Compound & Case & Theory & Remark & Result \\
\hline
monocation [Cu(C$_2$H$_3$O$_3$)(H$_2$O)$_4$]⁺ in water solution & octahedral, doublet, ligand bound by 1 alcohol OH and 1 carboxyl O, protonated at coordinated alcohol O; ligand, in any protonation state: glycolate & B3LYP-D4/C-PCM with 12 explicit outer waters & - & mean copper–carboxyl oxygen bond length 1.946 Å; mean bond length from Cu to the ligand's alcohol OH 2.023 Å; average Cu–OH₂ bond length 2.232 Å; number of solute–outer water hydrogen bonds with the solute as donor 8; H-bond count with outer waters (solute as acceptor) 4 \\
3C-silicon carbide & platinum at the carbon position, with 1 × 10²⁰ cm⁻³ of charge-neutral defects & r2SCAN + T-matrix and Boltzmann transport & this method missed its lab check & average rate of phonon scattering by defects at 2 THz 7.3 ns⁻¹; average rate of phonon scattering by defects at 3 THz 610 ns⁻¹; average rate of phonon scattering by defects at 4 THz 200 ns⁻¹; average rate of phonon scattering by defects at 6 THz 67 ns⁻¹; average rate of phonon scattering by defects at 8 THz 110 ns⁻¹; average rate of phonon scattering by defects at 12 THz 130 ns⁻¹ \\
Si$_3$H$_8$(a) → SiH$_3$SiHSiH$_3$(a) + H(a) step on the C49-TiSi$_2$(021) slab terminated by Si (bulk cell with a < c < b) & - & optB88-vdW//rev-vdW-DF2 & the same calculation in rev-vdW-DF2 missed its lab check; an adsorbate has partly split; further bonds break past the saddle & reaction barrier measured from the adsorbed reactant 0.01 eV \\
InGaZnO$_4$ (amorphous, quench rate = 270 K/ps) & O atom (bonded to 1 In, 1 Ga and 1 Zn at 1.86 to 2.08 Å), melt-quench model no. 7, without defects & r2SCAN with semicore states & such values missed their lab check; a learned potential made the glass & C_Q(¹⁷O) 5.16 MHz \\
interstitial F in a stack of monoclinic HfO$_2$(010) sandwiched between TiN(001) electrodes & in monoclinic HfO$_2$, 9.2 Å from the outermost electrode plane at interface 1, 9.4×10¹³ cm⁻² & LAK & one site in one model; the defect moves or rebonds away from this site; includes a wider rearrangement of the stack; only one void was searched; not checked against measurements & defect formation energy, E$_F$ set by the metal electrode, μ from the total energy of the F$_2$ molecule -3.53 eV \\
Ru/o-Hf$_{0.5}$Zr$_{0.5}$O$_2$/Ru stack in short circuit ((111)-oriented Pca2_1 film, (0001)-oriented metal) & 6 cation planes thick, ordered alloy, hcp Ru strained to fit the film, abrupt single-domain model, polarization counted from cubic fluorite, with 1 O added for each outermost cation at its top interface, polarized away from the top interface, planes counted from the interface that the polarization points away from & r2SCAN+rVV10 & not checked against measurements & average Bader charge of the cations in cation plane 1 2.66 e; average Bader charge of the cations in cation plane 2 2.67 e; average Bader charge of the cations in cation plane 3 2.67 e; average Bader charge of the cations in cation plane 4 2.67 e; average Bader charge of the cations in cation plane 5 2.67 e; average Bader charge of the cations in cation plane 6 2.54 e \\
Cu(111) (clean surface) & reaction Hf(OtBu)4 → C16H35HfO4* + H* (by C-H scission; Hf(OtBu)4 = tetrakis(tert-butoxo)hafnium), 10 Pa gas pressure, 1.48 nm² cell & transition-state theory on optB88-vdW//r2SCAN+rVV10 & r2SCAN+rVV10 missed its lab check on sticking probabilities; assumes that the H is carried off & lg(r$_{net}$ / s⁻¹) per site, competing pathways excluded, T = 150 °C -5.2; lg(r$_{net}$ / s⁻¹) per site, competing pathways excluded, T = 250 °C -5.3; lg(r$_{net}$ / s⁻¹) per site, competing pathways excluded, T = 350 °C -5.3; lg(r$_{net}$ / s⁻¹) per site, competing pathways excluded, T = 450 °C -5.3 \\
adsorbed SiH$_4$ on a bare monoclinic ZrO$_2$ ($\bar{1}$11) surface & undissociated, 0.75 molecules/nm² & HSE06-D3//r2SCAN+rVV10 & not checked against measurements; at best metastable, as a reacted form is lower in r2SCAN+rVV10 & adsorption energy, negative when adsorption is favourable -0.88 eV \\